First-principles data

β-Co2P2O7 was studied in r2SCAN+U+rVV10 (remark: not an altermagnet), where its spin polarisation of a current along its best direction equals 0.00 %, its largest altermagnetic splitting equals 0.00 eV and its mean altermagnetic splitting equals 0.000 eV. Within DFT-r2SCAN, Al3FeY2 (space group R-3m) (remark: not an altermagnet) is found to have a spin polarisation of a current along its best direction of 0.00 %, a largest altermagnetic splitting of 0.00 eV and a mean altermagnetic splitting of 0.000 eV.